B3O2F5 in Cc, (061) surface; DFT-r2SCAN; γ_surf 0.10 J m⁻²